{"compound": "oxygen vacancy with incorporated hydrogen near the interface between amorphous La2O3 and the amorphous SiO2 beneath it", "system": "6.0 Å from interface 1 on the amorphous SiO2 side", "method": "TASK", "remark": "one site in one model; the passivant doesn't stay bonded at the defect; includes a wider rearrangement of the stack; its depth differs with its charge; the same calculation in HSE06 missed its lab check", "Et − Ev (+3/+1), a-La2O3 [eV]": 0.17}